When B on N's site in BN (F-43m) (charge +3, spin 1/2, about C1 symmetry, nucleus: B with 3 N at 1.48 to 1.60 Å and 1 B at 1.67 Å, 1.67 Å from the atom with the most spin) is calculated with DD-PBE0 on HSE06 geometries (remark: this charge is never the stable one), the isotropic ¹¹B hyperfine coupling constant is 36.1 MHz, the dipolar hyperfine coupling T of ¹¹B (A∥ = a_iso + 2T) is 12.4 MHz and the spin-up minus spin-down electron count in the atom's Voronoi cell is 0.126 electrons.

We ran RPBE on rescaled r²SCAN geometries on a free-standing (10-10) slab, 1.17 nm thick, of ruthenium metal (Ru) (P6_3/mmc) (10-atomic-layer film, two Ru-terminated surfaces, each with a first interlayer distance of 0.78 Å as cleaved, 8.7 Cl adatoms per nm² in an ordered array on the upper one) (remark: functionals differ widely on its moments) and found that its maximum magnetic moment per atomic site is 0.26 μ_B, its lowest signed atom-resolved magnetic moment (positive along the largest moment) is -0.01 μ_B and its summed site magnetic moments Σm_i per 11-atom cell is 0.27 μ_B.

We ran r²SCAN+rVV10 on a single Fe adatom on monolayer MoTe2 and found that its minimum adatom–Te distance in the ground-state adsorption geometry is 2.42 Å, its perpendicular height over the clean surface's highest atom, in the most favorable site is 0.99 Å, its q_Bader at the most stable adsorption site is 0.32 e and its Hirshfeld spin moment (absolute value) of the adsorbed atom at its global-minimum adsorption site is 2.46 μ_B.

We ran r2SCAN on the nitrogen vacancy with added hydrogen near the interface between Si2N2O and (001) silicon (Si side of interface 1, d = 0.2 Å) (remark: one site in one model; the defect moves or rebonds away from this site; includes a wider rearrangement of the stack; not checked against measurements) and found that its H passivation (binding) energy vs. interstitial H at 4.5 Å depth in amorphous Si2N2O, EF − EV = 0 in Si, positive if bound is -0.47 eV, its EB for H relative to H_i 4.5 Å into a-Si2N2O (EF at Si midgap, EB > 0 bound) is 0.25 eV and its H binding energy (positive if bound) relative to interstitial H 4.5 Å into amorphous Si2N2O, Fermi level at the CBM of Si is 0.41 eV.

We ran TASK on an O vacancy with added H and F near the interface of amorphous HfO2 on amorphous InGaZnO4 (0.0 Å into the amorphous HfO2 from interface 1) (remark: one site in one model; shallow levels aren't counted) and found that its only stable charge state within the gap of amorphous InGaZnO4 is 2 e.

When the reaction NiCp(NO)* → Ni(cyclo[CCHCHCHCH])(NO)* + H* on Ni-terminated δ-Ni2Si(100) (axes b < a < c) precovered with 4.8 I per nm² (simulation cell of 1.05 nm² in the surface plane) is calculated with RPBE//rev-vdW-DF2, the ETS − E(gas-phase reactant) is 1.82 eV.

We ran HSE06 (partly with r²SCAN force constants) + T-matrix on a carbon atom occupying an oxygen lattice site in rutile stannic oxide (q = +4, off-site relaxation to a geometry resembling C_i + neighboring vacancy) (remark: not checked against measurements; the defect's scattering is probably a little low; a charged defect's resonance can depend on the cell's size; rough, as a distortion around the defect is nearly unstable) and found that its first (lowest) phonon-scattering resonance frequency, from phase shifts, whether sharp or broad is 2.1 THz.

We ran LDA on SnS-structured monolayer GeSe (at +2% biaxial strain, in a form that is relaxed from a start with the two planes slid opposite ways, and the metals close together between the chalcogens, on the polar form's lattice) (remark: not checked against measurements; the gap closes, so it's sensitive to the k-mesh) and found that its energy measured from that of the polar phase is 151.48 meV per 4-atom cell.

We ran PBEsol on r²SCAN geometries on a zinc atom occupying a nitrogen lattice site in niobium mononitride (NbN) (P-6m2) (remark: not checked against measurements) and found that its solution energy of Zn relative to bulk Zn and N2 is 8.51 eV.

When a single N2 molecule on suspended graphene with a two-atom vacancy surrounded by 4 N dopants substituting the rim carbons is calculated with r²SCAN+rVV10 (remark: r2SCAN+rVV10 missed its lab check on the few such cases measured; one such state, which may not be the lowest), the dissociative adsorption energy E_ads,diss, referenced to the gas-phase molecule is 4.83 eV.

When a Ga atom (bonded to 5 O; 3.89 Å from the defect) at an O vacancy with one H 3.9 Å away (charge -1; as H on metal; the missing O was bonded to 2 Ga and 2 Zn; the metals nearest to the vacant site are Ga at 1.4 Å, Ga at 1.7 Å, Ga at 2.1 Å, Ga at 3.0 Å and Ga at 3.6 Å) in amorphous Ga-Zn mixed oxide with a molar Ga-to-Zn ratio of 5:1 is calculated with HSE06 on r²SCAN geometries (remark: such values missed their lab check; a learned potential made the glass; metals trap two of the electrons), the ⁷¹Ga QCC (C_Q) is 14.0 MHz.

We ran HSE06 on the complex formed by a hafnium atom occupying a zirconium lattice site and a magnesium atom occupying a zirconium lattice site in m-zirconium oxide (charge -1, spin 1/2, about C1 symmetry, nucleus: Mg with 6 O at 2.02 to 2.24 Å, part of the defect, 2.18 Å from the atom with the most spin) (remark: this charge is never the stable one; the isotropic part lacks core polarization) and found that its ²⁵Mg principal hyperfine coupling constant of smallest magnitude is 1.48 MHz, its ²⁵Mg principal hyperfine coupling constant of intermediate magnitude is 2.23 MHz and its ²⁵Mg principal hyperfine coupling constant of largest magnitude is 2.24 MHz.

We ran HSE06 on interstitial O near SiO2 on polar Al0.25Ga0.75N faces (0.5 Å into the amorphous SiO2 from interface 2, the N face, (000-1), of Al0.25Ga0.75N against SiO2, bonded to 1 Ga + 1 Si at charge +2, bonded to 1 Ga + 1 Si at charge -2) (remark: one site in one model; the defect moves or rebonds away from this site; its depth differs with its charge; this method missed its lab check) and found that its effective U for charge state 0 is 2.63 eV.

When a Hf atom (bonded to 3 N and H, and to 2 N of the surface) of adsorbed HfCp(NMe2)3 (with a ligand detached from its metal) on bare, unpassivated (10-10) AlN (coverage 0.59 × 10¹⁴ cm⁻²) is calculated with r²SCAN+rVV10 (remark: partly dissociated, with a bond stretched by over 18%; at best metastable, as a reacted form is lower), the shortest Hf–N bond length is 2.05 Å, the largest bond length d(Hf–N) is 2.27 Å, the Hf–H bond length is 2.34 Å, the shortest Hf(adsorbate)–N(surface) bond length is 2.18 Å, the d_max(Hf–N) to the surface is 2.37 Å and the vertical offset Δz from the highest non-H atom of the pre-adsorption surface is 1.8 Å.

When an Al atom (in CH3AlCl; bonded to C and Cl, and to 2 Cl of the surface) of reacted AlMe2Cl (split into CH3AlCl2 (with Cl from the slab, on Cl) and CH3 (on Si)) on Si0.5Ge0.5(100)-(2×1), with one Cl on each dimer atom (coverage 0.82 per nm²) is calculated with PBEsol ΔSCF on r²SCAN+rVV10 geometries (remark: not checked against measurements; one random arrangement of the alloy; other products may be lower), the Al 2p3/2 CLS (reference: Al bonded to 2 C and Cl in AlMe2Cl gas) is -0.86 eV.

When the gas-phase conversion of WOF4 to WO(SiCl3)F3 via silylation by SiHCl3 with release of HF is calculated with transition-state theory with Eckart tunneling on PW6B95-D3(BJ)//ωB97X-D3(BJ) (ωB97X-V for some structures) (remark: not checked against measurements), the log10 k_HPL at 100 °C (k in cm³/molecule/s) is -42.7, the log10 k_HPL at 200 °C (k in cm³/molecule/s) is -36.8, the log10 k_HPL at 300 °C (k in cm³/molecule/s) is -33.0 and the log10 k_HPL at 400 °C (k in cm³/molecule/s) is -30.2.